DFT results

amorphous Ga-Zn oxide (Ga:Zn = 1:2), Ga atom (with a share of the trapped electrons; neighbours O at 1.90, 1.90, 2.08 and 2.12 Å; nearest metal Zn at 2.85 Å; 1.8 Å from the defect) at an O vacancy (charge 0; the missing O was bonded to 1 Ga and 3 Zn; nearest metals Zn at 1.6 Å, Zn at 1.7 Å, Ga at 1.8 Å, Zn at 2.3 Å and Zn at 3.5 Å) | r²SCAN (remark: a learned potential made the glass) | defect-induced increase in the s-electron population of the atom's sphere 0.05
low-density amorphous structure of InGaZnO<sub>4</sub> at 5.53 grams per cubic centimetre, In atom (with a share of the trapped electrons; neighbours O at 2.12, 2.14, 2.15 and 2.22 Å; nearest metal In at 2.81 Å; 2.49 Å from the defect) at an O vacancy holding one H (charge -1; as H on metal; the missing O was bonded to 3 In and 1 Zn; nearest metals Zn at 2.1 Å, In at 2.3 Å, In at 2.5 Å, In at 2.5 Å and In at 2.8 Å) | r²SCAN (remark: a learned potential made the glass; it may ionize in a larger cell; metals trap two of the electrons, and in HSE06 such forms are almost never as stable as charge +1) | defect-induced increase in the s-electron population of the atom's sphere 0.09
amorphous In-Ga-Zn oxide (In:Ga:Zn = 1:3:6), Ga atom (with a share of the trapped electrons; neighbours O at 1.85, 1.95, 1.95 and 2.12 Å; nearest metal In at 2.74 Å; 1.94 Å from the defect) at an O vacancy with one H 2.4 Å away (charge -1; as H on metal; the missing O was bonded to 2 In, 1 Ga and 1 Zn; the metals nearest to the vacant site are In at 1.7 Å, Ga at 1.9 Å, Zn at 2.3 Å, In at 2.6 Å and Zn at 3.4 Å) | r²SCAN (remark: a learned potential made the glass; it may ionize in a larger cell; metals trap two of the electrons, and in HSE06 such forms are almost never as stable as charge +1) | defect-induced increase in the s-electron population of the atom's sphere 0.06
amorphous In-Ga-Zn oxide (In:Ga:Zn = 2:3:1), Ga atom (with a share of the trapped electrons; neighbours O at 1.84, 1.88 and 1.89 Å; nearest metal In at 2.63 Å; 4.05 Å from the defect) at interstitial H (charge -1; as a hydroxyl; nearest metals Zn at 2.3 Å, Zn at 2.4 Å, Ga at 2.5 Å, Ga at 2.6 Å and Zn at 2.7 Å) | r²SCAN (remark: a learned potential made the glass; metals trap two of the electrons, and in HSE06 such forms are almost never as stable as charge +1) | defect-induced increase in the s-electron population of the atom's sphere 0.07